formula	space group	theory	lowest zone-center optical phonon frequency (negative if imaginary) [1/cm]
CrGaRu₂	Fm3̄m	PET-OMat-S (machine-learned potential)	153.5